[HSE06 ΔSCF on r2SCAN+rVV10 geometries] low-cristobalite SiO₂ (101) facet terminated by single silanols at 4.9/nm², surface O atom (bonded to H and Si, and to Hf of the adsorbate; level with the adsorbate-free surface's top heavy atom) beside the adsorbed product of the step Hf-O-H* + SiMe3(NMe2) → Hf-O-SiMe3* + HNMe2 (earlier: HfCl4 binds at O-H and loses Cl as HCl, then H2O replaces the grafted group's Cl with OH, releasing HCl (three times)), surface coverage 0.61 nm⁻² (remark: its lab check passed, but had no case like this; the product may have lower forms): O 1s core ionization energy (relative to the vacuum level of the surface with no adsorbate, calibrated using one experimental peak) = 539.60 eV, O 1s chemical shift referenced to the substrate's own O 1s line = 1.64 eV